First-principles data

We ran DFT-r2SCAN on Ti2CrCo in Fm-3m and found that its plasma energy is 4.94 eV, its rms Fermi velocity ⟨v_F²⟩^(1/2) is 3.64 ×10⁵ m/s, its product of resistivity and mean free path is 7.69 ×10⁻¹⁶ Ω m² and its current spin polarisation P is 5 %.

We ran r²SCAN+rVV10 on the cesium samarium terbium sulfide Cs3Sm2TbS6 in C2/m and found that its ΔE(VB1–VB2) is 0.00 eV.

We ran r²SCAN+U+rVV10 on MoBrCl3 in P-1 and found that its energy separation to the next valence band of the same spin is 0.10 eV.

When TaKOBr4 in C2 is calculated with r²SCAN+rVV10, the mean net atomic charge of K from Bader analysis is 0.84 e, the mean net atomic charge of Ta from Bader analysis is 2.60 e, the mean net atomic charge of O from Bader analysis is -1.17 e and the mean net atomic charge of Br from Bader analysis is -0.57 e.

When the lanthanum cobalt nickel arsenide La2Co3NiAs4 in P-4m2 is calculated with DFT-r2SCAN (remark: metallic, and in good metals electrons carry most of the heat), the Pugh's ductility index (B/G) is 1.79, the P-wave velocity V_P is 5.24 km s⁻¹, the shear sound velocity is 2.97 km s⁻¹, the Debye sound velocity v_D is 3.30 km s⁻¹, the T_Debye is 383 K and the lower limit of lattice thermal conductivity is 0.95 W m-1 K-1.

When the yttrium manganese oxide YMn7O12 in Im-3 is calculated with r²SCAN+U, the interband contribution to ε_2 at 0.5 eV is 19, the interband contribution to ε_2 at 0.75 eV is 14, the interband contribution to ε_2 at 1 eV is 11, the interband contribution to ε_2 at 1.25 eV is 5.4, the interband contribution to ε_2 at 1.5 eV is 3.4 and the interband contribution to ε_2 at 2 eV is 0.97.

We ran r²SCAN+U on Mn2HfTaO8 in Cmmm and found that its volume dependence of the magnetic moment, ∂ln m/∂ln V is 0.60 and its bulk modulus (K) is 200 GPa.

When InSr2TeO6 in P21/c is calculated with DFT-r2SCAN, the Te–O nearest-neighbor distance is 2.03 Å, the In–O nearest-neighbor distance is 2.17 Å and the Sr–O nearest-neighbor distance is 2.53 Å.

When the lithium holmium scandium selenide Li4HoSc3Se8 in R-3m is calculated with DFT-r2SCAN, the ΔE(VB1–VB2) is 0.00 eV.

When the sodium manganese tin selenide Na2MnSnSe4 in I-4 is calculated with r²SCAN+rVV10, the Mn–Se nearest-neighbor distance is 2.51 Å, the Sn–Se nearest-neighbor distance is 2.54 Å and the Na–Se nearest-neighbor distance is 2.83 Å.

We ran DFT-r2SCAN on intermetallic CrRh4 in I4/m and found that its reflectivity (450 nm) is 72 %, its reflectivity (550 nm) is 74 %, its reflectivity (633 nm) is 76 % and its reflectivity (650 nm) is 76 %.

We ran DFT-r2SCAN on intermetallic Sr3Au4In2 in C2/m and found that its elastic constant C44 is 20.8 GPa, its elastic constant C55 is 22.3 GPa, its elastic constant C66 is 19.9 GPa, its elastic constant C15 is -4.1 GPa, its elastic constant C25 is -9.9 GPa and its elastic constant C35 is -6.9 GPa.